First-principles data

Formula; Space group; Theory; Rigidity modulus [GPa]; E [GPa]; expt.
Sr5Ga2; No. 15; DFT-r2SCAN; 10; 25; -
CuZn2V2O8; No. 2; r2SCAN+U; 35; 92; -
AcSi3; P63/mmc; DFT-r2SCAN; 46; 115; -
CsZnAuSe2; Cmme; DFT-r2SCAN; 10; 27; -
CaCdGe2As4; No. 82; DFT-r2SCAN; 10; 28; -
CdAu2GeS4; No. 33; DFT-r2SCAN; 11; 28; -
ordered Ge0.125Si0.875; No. 215; r2SCAN+rVV10; 67; 163; -
BaMg2Ge2; No. 139; DFT-r2SCAN; 40; 94; -
titanium trisulfide; No. 11; r2SCAN+D4; 26; 64; -
Sr4GaON3; No. 61; DFT-r2SCAN; 40; 101; -
Sr2SiS4; No. 11; DFT-r2SCAN; 18; 48; -
In7AlSb8; F-43m; r2SCAN+rVV10; 23; 60; -
Pd2Au7; No. 162; DFT-r2SCAN; 29; 82; -
Hf3SnO8; No. 1; r2SCAN+rVV10; 92; 242; -
potassium tantalate; No. 221; DFT-r2SCAN; 135; 334; shear modulus = 124 GPa, Young's modulus = 316 GPa
potassium molybdate; No. 12; DFT-r2SCAN; 11; 29; -
TlLa4Se3; I4/mmm; DFT-r2SCAN; 34; 86; -
LiNbO3-type magnesium metastannate; -; r2SCAN+rVV10; 100; 252; -
CoPt4; I4/mmm; DFT-r2SCAN; 84; 226; -
TiW2Re; No. 216; DFT-r2SCAN; 122; 320; -
NaLiHfO3; No. 15; DFT-r2SCAN; 71; 175; -
SnPN3; No. 4; DFT-r2SCAN; 63; 150; -
AlV3O9; No. 15; DFT-r2SCAN; 35; 85; -
ordered CdTe0.25S0.75; No. 160; DFT-r2SCAN; 16; 44; -